Computed values

BiYLaTe (R3m), substitutional Se on the Te site (SeTe), 1 in 7 | PET-MAD-S 1.6 (machine-learned potential) | substitution energy E_sub: -0.6 eV
MgZn2F6 (P-31m), (10-10) surface, 4.4 Å film | HSE06 | ionization energy: 9.2 eV
ordered Ga₀.₅Al₀.₅P (P2₁/m), (001) slab, 12.9 Å film | HISS | ionization energy: 5.6 eV
Ti₄Hf₄C₅ (R3m), substitutional Cl on the C site (ClC) (site 3 of 3), 1 in 10 | r2SCAN+SOC | density of states within about 0.4 eV of the Fermi energy: 0.413 states/eV per atom
AlPO₄ (Cmcm), neutral vacant Al site (VAl), 48-atom cell | B3LYP (remark: doubtful: the moment doesn't fit the electron count, so bands are partly filled on this k-mesh) | computed width of the largest electronic gap close to EF: 5.447 eV | computed electronic gap between occupied and empty levels: 0.000 eV | net spin magnetic moment per cell: 1.5 μ_B | largest on-site spin moment: 0.599 μ_B [lab value: undoped AlPO4 (phase not stated): optical gap 8.1 eV]
ordered AlP₀.₄As₀.₄Sb₀.₂ (R3m) | r2SCAN | volume per atom: 23 Å3/atom
AlZnCoRh (F4̄3m), (110) slab, 4.1 Å film | LDA | density of states within about 0.2 eV of the Fermi energy: 1.445 states/eV per atom | degree of spin polarisation around EF: -66.71 % | largest on-site spin moment: 1.074 μ_B
ordered W₀.₅Mo₀.₅Se₁.₅Te₀.₅ (P3̄m1), substitutional I on the Te site (ITe), 1 in 8 | PET-OMat-S+D3(BJ) (machine-learned potential) | substitution energy E_sub: 0.6 eV
Zr4SiC2 (Cmcm) | r2SCAN+SOC | density of states within about 0.4 eV of the Fermi energy: 0.453 states/eV per atom
CdRb₂F₄ (I4/mmm), (001) slab, 13.8 Å film | PET-MAD-S 1.6 (machine-learned potential) | surface formation energy: 0.3 J/m²
ZnRbP (P6̄m2), substitutional Te on the P site (TeP), 1 in 12 | r2SCAN+D3(BJ) (remark: doubtful) | substitution energy E_sub: 0.3 eV
NbCaO₃ (R3c) | r2SCAN | a: 5.601 Å | c-axis length: 13.70 Å | density: 4.845 g/cm^3 | average nearest-neighbor distance: 2.092 Å | minimum interatomic distance: 2.022 Å
Pd₅V₄ (I4/mmm) | PBEsol (remark: without LO-TO splitting) | highest optical phonon frequency at Γ: 281 1/cm
SnInI₃ (C2/m) | PBEsol | aggregate shear-wave velocity VS: 1.149 km/s | θD^el: 112.3 K
Nb5W2 (I4/mmm), neutral Nb vacancy (site 2 of 3), 35-atom cell | r2SCAN | maximum atomic displacement in the host lattice: 0.090 Å
In₂AuPd (P4/mmm), (110) slab, 7.0 Å film | r2SCAN (remark: doubtful: the k-mesh, or the interpolation on it, may be too coarse) | density of states within about 0.2 eV of the Fermi energy: 0.363 states/eV per atom